compound & space group & functional & calculated band gap [eV] \\
\hline
ordered Mo0.5W0.5S1.5Se0.5 & Pm & HSE06 & 1.38 \\